{"formula": "Sc₆CSe₃", "sg": "P2₁/c, #14", "xc": "r²SCAN", "mean Sc Bader volume [Å^3]": 13.6, "mean C Bader volume [Å^3]": 22.6, "mean Se Bader volume [Å^3]": 29.2}